Simulation summary

Ir7Rh3 in C2/m
functional: DFT (r2SCAN)
minimum atomic pair distance r<sub>min</sub>: 2.691 angstrom

Pd<sub>7</sub>In<sub>3</sub> in C2/m, No. 12
functional: DFT (r2SCAN)
minimum atomic pair distance r<sub>min</sub>: 2.694 angstrom

Cs<sub>2</sub>BaI<sub>4</sub> in C2/m, No. 12
functional: DFT (r2SCAN)
minimum atomic pair distance r<sub>min</sub>: 3.420 angstrom

NbVO5 in P21/m
functional: hybrid DFT (HSE06)
minimum atomic pair distance r<sub>min</sub>: 1.554 angstrom

Li2Ba2ZrS5 in C2/m
functional: hybrid DFT (HSE06)
minimum atomic pair distance r<sub>min</sub>: 2.353 angstrom

CaMg2Cu2 in C2/m
functional: DFT (r2SCAN)
minimum atomic pair distance r<sub>min</sub>: 2.429 angstrom

CsAgS<sub>3</sub> in C2/c, No. 15
functional: DFT (r2SCAN)
minimum atomic pair distance r<sub>min</sub>: 2.097 angstrom

RbSnCl<sub>3</sub> in P2<sub>1</sub>/m, No. 11
functional: hybrid DFT (HSE06)
minimum atomic pair distance r<sub>min</sub>: 2.501 angstrom

La2NiAu2 in C2/m
functional: DFT (r2SCAN)
minimum atomic pair distance r<sub>min</sub>: 2.588 angstrom

In<sub>2</sub>Al<sub>3</sub>P<sub>3</sub>As<sub>2</sub> in Cm, No. 8
functional: hybrid DFT (HSE06)
minimum atomic pair distance r<sub>min</sub>: 2.367 angstrom

Ir<sub>3</sub>Cu<sub>4</sub>Al<sub>3</sub> in P2/m, No. 10
functional: DFT (r2SCAN)
minimum atomic pair distance r<sub>min</sub>: 2.488 angstrom

MnBSi in P2<sub>1</sub>/m, No. 11
functional: DFT (PBEsol)
minimum atomic pair distance r<sub>min</sub>: 1.789 angstrom